Tetraisopropoxohafnium adsorbed on a full inhibitor layer of butanethiol (bound by BuSH → C4H9* + S* + ½ H2; 2.7 per nm²), less one molecule per cell, on bare W(110) (1.48 nm² cell) was studied in r2SCAN+rVV10, where its shortest distance from the molecule's Hf to the surface's W equals 3.05 Å, its shortest distance from the molecule's O to the surface's W equals 2.07 Å, its shortest distance from the molecule's Hf to an inhibitor's S equals 2.59 Å, its height of the precursor Hf atom above the topmost heavy atom of the undisturbed layer equals -1.6 Å and its net molecular charge in the adsorbed state (Bader partitioning) equals -0.27 e.